First-principles data

HSE06 on r2SCAN geometries gives a Zn atom (neighbours O at 1.98, 2.03, 2.05 and 2.09 Å; H at 1.78 Å; nearest metal Zn at 2.85 Å; 1.78 Å from the defect) at interstitial H (charge 0; as H on metal; nearest metals Zn at 1.8 Å, In at 2.2 Å, In at 3.0 Å, Zn at 3.1 Å and Zn at 3.3 Å) in amorphous InGaZnO4 of low density (5.53 g/cm³) (remark: a learned potential made the glass; the structure isn't a minimum in HSE06; the isotropic part lacks core polarization; this form is never the stable one in HSE06) an isotropic ⁶⁷Zn hyperfine coupling of -40.5 MHz, a principal ⁶⁷Zn hyperfine value (smallest in size) of -31.6 MHz, a principal ⁶⁷Zn hyperfine value (middle in size) of -39.2 MHz and a principal ⁶⁷Zn hyperfine value (largest in size) of -50.8 MHz.